Computed values

At the GGA-PBEsol level, Sr5Mg [P4/mmm, tetragonal] shows a volume per atom of 46.5 Å3/atom.

At the HSE level, YPdP [P63/mmc, hexagonal] (+3% biaxial strain in the (0001) plane, other dimensions held) (remark: doubtful: the k-mesh, or the interpolation on it, may be too coarse) shows an electronic DOS in a window of about ±0.2 eV centered on the Fermi energy of 0.266 states/eV per atom.

According to HSE, Sc2Ti4O11 [C2/m] has a volume per atom of 11.7 Å3/atom.

According to r²SCAN, Ca2PtNiGe2 [P-4m2, tetragonal] has a volume per atom of 20.1 Å3/atom.

At the r2SCAN+D3(BJ)-ATM level, ZrWAlC [P-3m1, trigonal] shows an electronic DOS in a window of about ±0.2 eV centered on the Fermi energy of 0.324 states/eV per atom.

At the HSE level, CsKLi4LaAcAs4 [Cm] (remark: doubtful: it includes the strain energy of another functional's geometry) shows an enthalpy of mixing ΔH_mix from the C2/m end members K2Li4LaAcAs4 and Cs2Li4LaAcAs4 of 8.544 meV atom⁻¹.

According to PBEsol+DMFT, TiSi3C4 [P-4m2, tetragonal] has a maximum PM-phase persistent d-shell moment of 0.037 μ_B and a highest instantaneous on-site magnetic moment of the d electrons of 1.440 μ_B.

At the r²SCAN level, Pt5Au [P4/mmm, tetragonal] (-2.4% biaxial strain in the (001) plane) shows a volume per atom of 15.4 Å3/atom.